Relaxed structures from a DFT study of Zr substituting for Ni at the Σ9 (221)[1-10] symmetric tilt grain boundary in CsCl-type NiAl; one Zr atom per 0.25 nm² of boundary, pulled along its normal at 0 K with the lateral lattice held, 56-site bicrystal 4.0 Å across at its narrowest with boundaries 14 Å apart

They can include metastable forms, forms that only their symmetry keeps from distorting, and reference structures, such as a clean host or a free molecule. Many lattices were held, and may come from another functional. Learned potentials proposed many of the starting structures, and made any amorphous part.

A periodic cell (28 Al, 26 Ni and 2 Zr atoms), relaxed in RPBE with the lattice held, which leaves a tensile stress of 11.8 GPa along z:
56
Lattice="4.1241 0 0 2.062 6.1861 0 0 0 35.0131" pbc="T T T"
Ni 4.13 3.422 0.559
Zr 2.067 2.044 1.556
Ni 4.128 2.406 3.597
Al 2.065 3.933 3.993
Al 2.065 1.25 4.836
Ni 2.064 6.034 5.501
Al 4.126 4.707 5.925
Ni 2.064 3.403 6.553
Al 4.126 2.006 6.905
Ni 2.064 0.654 7.363
Al 2.064 5.481 8.021
Ni 4.126 4.074 8.49
Al 2.063 2.69 9.022
Ni 4.125 1.338 9.547
Al 4.126 6.16 10.022
Ni 2.064 4.784 10.548
Al 4.126 3.387 11.026
Ni 2.064 2.063 11.609
Al 4.127 0.638 12.098
Ni 4.127 5.379 12.473
Ni 4.127 2.751 13.5
Al 2.065 4.26 13.533
Al 2.064 1.295 14.013
Ni 4.126 0.421 15.015
Ni 4.125 4.889 15.086
Al 4.125 2.603 16.248
Al 2.063 4.669 16.578
Al 2.065 0.563 16.779
Ni 2.063 2.776 18.064
Zr 4.126 4.153 19.062
Ni 2.066 3.791 21.106
Al 4.128 2.264 21.5
Al 4.129 4.947 22.342
Ni 4.129 0.164 23.007
Al 2.067 1.49 23.431
Ni 4.128 2.795 24.059
Al 2.066 4.191 24.412
Ni 4.129 5.543 24.87
Al 4.129 0.716 25.527
Ni 2.067 2.124 25.996
Al 4.13 3.508 26.528
Ni 2.068 4.859 27.053
Al 2.067 0.038 27.528
Ni 4.129 1.414 28.054
Al 2.067 2.811 28.532
Ni 4.129 4.134 29.115
Al 2.067 5.561 29.604
Ni 2.067 0.82 29.979
Al 4.129 1.938 31.039
Ni 2.067 3.446 31.005
Al 4.13 4.903 31.518
Ni 2.068 5.776 32.521
Ni 2.069 1.309 32.592
Al 2.069 3.594 33.754
Al 4.13 1.528 34.085
Al 4.129 5.635 34.285
